DFT results

Q: What does r2SCAN+rVV10//rev-vdW-DF2 give for CH3 on the cymene-covered Ru(10-15) surface (0.6 cymene nm⁻²) (1.69 nm² cell, cymene: p-cymene) (remark: the same calculation in rev-vdW-DF2 missed its lab check on clean surfaces; the search may have missed a lower arrangement of the layer; the clean surface's cell may differ in width)?
A: The weakening of adsorption relative to the clean surface (positive if weaker) is 0.03 eV.

Task: estimate the DFT-r2SCAN result for wurtzite AlN with Zn on 16.7% of the cation sites and Si on 16.7% of the cation sites ((0001) film at 0% biaxial strain, one quasi-random Al32Zn8Si8N48 cell, lowest unconstrained path found for polarization reversal in 48 formula units) (remark: not checked against measurements).
Answer: barrier height for polarization switching 89.6 meV per formula unit

Task: estimate the r2SCAN+rVV10 with HSE06 band edges result for a Be-on-Al substitution (Be_Al) in ordered AlSb0.75As0.25 in P-43m, No. 215 (ordered alloy, under the most favorable growth conditions for the defect, Δμ_Be = 0 eV and Δμ_Al = -0.48 eV relative to the elemental phases) (remark: not checked against measurements).
Answer: energy of formation for net charge -1 with the electron chemical potential at the VBM 1.03 eV and formation energy (EF = Eg/2) 0.31 eV

Q: What does DFT-r2SCAN give for F on N's site next to Zn on Ga's site in wurtzite GaN in P63mc (charge -1)?
A: The atoms-in-molecules (AIM) charge of one nitrogen atom 3.7 Å from the defect's center is -1.62 e, the atoms-in-molecules (AIM) charge of one gallium atom 3.9 Å from the defect's center is 1.61 e, the atoms-in-molecules (AIM) charge of one gallium atom 4.0 Å from the defect's center is 1.61 e, the atoms-in-molecules (AIM) charge of one nitrogen atom 4.1 Å from the defect's center is -1.62 e and the atoms-in-molecules (AIM) charge of one gallium atom 4.2 Å from the defect's center is 1.61 e.

Task: estimate the DFT-r2SCAN result for a Zn atom (bonded to 5 O; to 4 O without the defect; 3.57 Å from the defect) at an O vacancy (charge +2; the missing O was bonded to 1 Ga and 2 Zn; nearest metals Ga at 1.8 Å, Zn at 2.1 Å, Zn at 2.5 Å, Zn at 3.2 Å and Zn at 3.6 Å) in amorphous Ga-Zn mixed oxide with a molar Ga-to-Zn ratio of 1:5 (remark: not checked against measurements; a learned potential made the glass; without the cell's charged background, about 0.2 eV higher per unit of positive charge; with the core hole its sign may differ).
Answer: initial-state Zn 1s core-level shift (CLS) from the mean Zn binding energy in the defect-free film 0.06 eV and initial-state Zn 1s core-level shift (CLS) from the same atom's binding energy in the pristine structure 0.08 eV

Q: What does RPBE//rev-vdW-DF2 give for the dissociation of adsorbed SiH3Cl into adsorbed SiH3 and adsorbed Cl on the Si-terminated (10-12) surface of TaSi2 precovered with 9.2 Cl per nm² (in-plane cell area 1.53 nm²) (remark: the surface itself rearranges; the layer rearranges into a higher form than its reference, and a lower one may exist; an adsorbed state may be short-lived; the layer has a lower arrangement that the search missed; the barrier may be too high, as the path starts above the reactants' lowest state; counts from the reactant's rearranged layer; the top may be too high, as its layer is in a higher form than the reactant's; may include a further rebuilding of the surface; the layer is metastable)?
A: The ETS − E(separately adsorbed products) is 1.22 eV.

Task: estimate the PBEsol ΔSCF on HSE06 geometries result for an O atom (bonded to 3 Zn at 1.98 to 2.08 Å and 1 In at 2.15 Å; 2.9 Å from the defect's centre; 5.7 Å into the amorphous InGaZn4O7 from the interface) at an O vacancy (charge 0; 5.5 Å into the amorphous InGaZn4O7 from the interface) in a stack of amorphous HfO2 film on amorphous InGaZn4O7 (remark: atoms' shifts narrowly missed their lab check; one small model of the interface).
Answer: O 1s binding energy shift relative to the average inside the defect-free amorphous InGaZn4O7 -0.22 eV, O 1s core-level shift in the initial-state approximation, relative to the average for atoms inside the amorphous InGaZn4O7 in the absence of the defect 0.01 eV and core-hole screening part of the oxygen 1s XPS peak shift from the mean position inside the defect-free amorphous InGaZn4O7 layer -0.23 eV

Q: What does r2SCAN molecular dynamics give for one impact of a neutral 50 eV Ar atom on bare Si0.5Ge0.5(100)-p(2×2) with asymmetric dimers (incident at 55° from the normal, on a line that passes 1.65 Å from Ge at the top and 1.99 Å from Ge 1.5 Å below the top, slab at 0 K) (remark: not checked against measurements; one trajectory, not a mean)?
A: The final translational energy E_f of scattered Ar is 34.95 eV, the final-to-initial energy ratio of scattered Ar is 69.9 %, the outgoing angle of the reflected argon atom with respect to the surface normal is 61 degrees and the change in flight direction of the Ar projectile on reflection is 65 degrees.